First-principles data

r2SCAN + transition-state theory predicts that interstitial H in amorphous In-Ga-Sn-Zn oxide (In:Ga:Sn:Zn = 2:1:1:2) (145-atom sample no. 5) (remark: a learned potential made the glass; not checked against measurements) has a ratio of proton to deuteron diffusivity at 100 °C of 1.5, a ratio of proton to deuteron diffusivity at 200 °C of 1.4, a ratio of proton to deuteron diffusivity at 300 °C of 1.4 and a ratio of proton to deuteron diffusivity at 400 °C of 1.3. HSE06 on r2SCAN geometries gives an O atom (bonded to 3 Ga at 1.88 to 1.95 Å) (the higher in coupling of 2 such) in amorphous In-Ga-O with In:Ga = 1:5 (quenched sample no. 8, free of defects) (remark: such values missed their lab check; a learned potential made the glass) a C_Q(¹⁷O) of 5.92 MHz.